Computed values

Within DFT-HSE06, ScBiS3 (space group Pnma) is found to have a computed VBM–CBM gap of 2.21 eV.
Within G0W0 with spin-orbit coupling, TiBa2RbO4F (space group I4/mcm) is found to have a computed VBM–CBM gap of 6.10 eV.
V2LiCsSi4O12 (space group C2/m) (temperature: 300) was studied in Boltzmann equation in r2SCAN+U, where its mean fractional phonon linewidth ⟨Γ/ω⟩ at T = 300 K from r²SCAN+U equals 1.3 % and its wave-like tunneling fraction of the lattice thermal conductivity at 300 K from the Boltzmann transport equation with r2SCAN+U equals 5.62 %.
The (01-12) surface of Si3As4O12 (space group R3c) was studied in r2SCAN+rVV10 (remark: may be polar), where its surface formation energy equals 0.66 J m⁻².